Computed values

1. TaMnNi₁₄ (P4/mmm): r²SCAN cell volume per atom 11 Å3/atom
2. Ca3GaP3 (Cmce): r2SCAN+SOC spin splitting of the valence band 0.00 meV, k-linear spin-splitting coefficient of the valence band 0.00 eV Å, conduction-electron spin splitting 0.00 meV, conduction band spin splitting parameter αc 0.00 eV Å